Compound & Space group & Functional & Computed largest E$_g$ near the Fermi energy [eV] & Computed E$_{LUMO}$ − E$_{HOMO}$ [eV] \\
\hline
PdTl2Cl6 & Fm-3m & hybrid DFT (HSE06) & 2.283 & 2.283 \\